DFT results

PBEsol predicts that a silver substitutional on cadmium in Be3 Cd1 O4 [No. 6] (1/4 substitution) has a cell length a of 4.524 Å, a unit-cell parameter b of 2.807 Å, a c-axis lattice parameter of 5.950 Å, an average distance from the dopant site to its 4 nearest neighbors of 2.201 Å and a lattice volume change on a per-atom basis of -0.322 %. MACE-MPA-0 (machine-learned potential) predicts that a neutral copper vacancy in Al1 Cu2 Ga1 O4 [No. 12] (in-plane strain: +2.4% biaxial, plane: (10-10), cell size: 32 atoms, μ<sub>i</sub> = μ<sub>i</sub>(pure element)) has a defect formation enthalpy ΔH<sub>f</sub> of 0.72 eV. LDA gives a neutral Al-on-Ga antisite in GaAl2 [C2/c] (36-atom cell) a mean density of states in a window of roughly ±0.4 eV centred on E<sub>F</sub> of 0.413 states/eV per atom. PBE predicts that the Co1 Fe4 (10-11) surface [No. 166] (film 6.2 angstroms in thickness) (remark: doubtful) has a work function Φ of 4.41 eV. PBEsol predicts that a phosphorus substitutional on nitrogen (site 3 of 3) in N5 Ti3 Zr2 [No. 166] (20% P doping) has a cell length a of 3.132 Å, a c-axis lattice parameter of 40.18 Å, an average distance from the dopant site to its 6 nearest neighbors of 2.560 Å and a lattice volume change on a per-atom basis of 10.31 %. PBE gives Cl1 H1 K2 [No. 166] an average electron effective mass of 0.51 mₑ. r2SCAN predicts that Ge1 Sn1 [No. 164] has a V/N of 29.0 Å3/atom. LDA predicts that a neutral sulfur vacancy in a sheet of zirconium disulphide (in-plane strain ε<sub>xx</sub> = ε<sub>yy</sub> = -0.75%, 36 atoms per cell) has a work function Φ of 5.40 eV.